Simulation summary

At the r²SCAN on HSE06 geometries level, the oxygen-vacancy pair (O_C–v_Si) in 4H-SiC (P63mc) (4H polytype, charge -1, spin 1/2, on the hexagonal site of C and the quasi-cubic site of Si, about C1 symmetry, nucleus: C with 3 Si at 1.78 to 1.79 Å, 3.37 Å from the atom with the most spin) (remark: in a test radical the isotropic part was over 25% off the all-electron value) shows a carbon-13 contact hyperfine coupling of 25.7 MHz and a ¹³C anisotropic hyperfine parameter b (A∥ = a + 2b) of 8.11 MHz. At the DD-PBE0 on HSE06 geometries level, a substitutional copper dopant (Cu_C) in cubic diamond (C) (charge 0, spin 3/2, about Td symmetry, nucleus: C with 4 C at 1.53 to 1.55 Å, 3.92 Å from the atom with the most spin, mean of 12 alike) shows a carbon-13 contact hyperfine coupling of 8.84 MHz, a ¹³C anisotropic hyperfine parameter b (A∥ = a + 2b) of 1.51 MHz and a spin density integrated over the atom's Voronoi cell of 0.032 electrons. According to PBEsol on HSE06 geometries, the carbon-carbon pair (C_i–C_i) in Si (charge -1, spin 1/2, about Cs symmetry, nucleus: C with 3 Si at 1.77 to 1.81 Å, part of the defect, 2.66 Å from the atom with the most spin) has a carbon-13 contact hyperfine coupling of -0.69 MHz, a ¹³C anisotropic hyperfine parameter b (A∥ = a + 2b) of -0.85 MHz and a spin density integrated over the atom's Voronoi cell of 0.015 electrons. At the DD-PBE0 on HSE06 geometries level, the carbon-hydrogen pair (C_Si–H_i) in β-Si3N4 (P63/m) (charge 0, spin 1/2, about Cs symmetry, nucleus: C with 3 N at 1.44 to 1.47 Å, part of the defect and with the most spin) (remark: this charge is never the stable one) shows a carbon-13 contact hyperfine coupling of 244 MHz, a ¹³C anisotropic hyperfine parameter b (A∥ = a + 2b) of 71.0 MHz and a spin density integrated over the atom's Voronoi cell of 0.616 electrons.